| compound | space group | system | theory | remark | calculated band gap [eV] |
|---|---|---|---|---|---|
| TiAg4S4 | I-42m | - | B3LYP+SOC | - | 2.27 |
| Al2Ga2AsSb3 | P3m1 | -1% biaxial strain in the (11-20) plane | DFT-PBEsol | - | 0.00 |
| Ru2Mo | P-6m2 | - | DFT-HSE06 | - | 0.00 |
| ZnCu2GeTe3S | Cm | - | sX-LDA | - | 0.33 |
| PtPdW | Cmcm | +2.4% biaxial strain in the (100) plane | PBEsol+DMFT | - | 0.00 |
| CdZnMg2S4 | I-4 | - | r²SCAN+D3(BJ) | - | 3.01 |
| LaCuZn2 | R3m | on the lattice of LaPtZn2 | DFT-HSE06 | - | 0.00 |
| Cu8Ge | I4/mmm | - | DFT-HSE06 | - | 0.00 |
| Ga2PBi | P3m1 | - | HISS | - | 0.00 |
| Cd4SSe2Te | Cm | - | DFT-HSE06 | - | 1.30 |
| Co4Nb3TaGe4 | P-43m | - | DFT-HSE06 | - | 1.69 |
| Bi2CdSr2 | Cmc21 | - | optB88-vdW | doubtful: the gap is so narrow that the bands may be crossed or inverted | 0.05 |